{"compound": "Y3Zr2N4", "space_group": "P-3m1, trigonal", "method": "r²SCAN+rVV10", "resistivity times mean free path along worst axis [×10⁻¹⁶ Ω m²]": 84.9}